Zr5ZnBi3 (space group P63/mcm) by r2SCAN (remark: metallic, and in good metals electrons carry most of the heat) → bulk over shear modulus 1.69, longitudinal sound speed 4.52 km/s, transverse sound speed 2.60 km/s, mean sound speed 2.89 km/s, Debye temperature 306 K, minimum lattice thermal conductivity 0.69 W/(m K)
ZrPd5 (space group Cmmm, orthorhombic) by r2SCAN (remark: metallic, and in good metals electrons carry most of the heat) → bulk over shear modulus 2.53, longitudinal sound speed 5.00 km/s, transverse sound speed 2.54 km/s, mean sound speed 2.85 km/s, Debye temperature 339 K, minimum lattice thermal conductivity 0.89 W/(m K)
MgTi4N2S (space group P-6m2) by r2SCAN (remark: metallic, and in good metals electrons carry most of the heat) → bulk over shear modulus 1.45, longitudinal sound speed 7.80 km/s, transverse sound speed 4.68 km/s, mean sound speed 5.18 km/s, Debye temperature 649 K, minimum lattice thermal conductivity 1.7 W/(m K)
TlCuPSe3 (space group P2_1/c, monoclinic) by r2SCAN → bulk over shear modulus 2.49, longitudinal sound speed 2.49 km/s, transverse sound speed 1.27 km/s, mean sound speed 1.43 km/s, Debye temperature 144 K, minimum lattice thermal conductivity 0.32 W/(m K)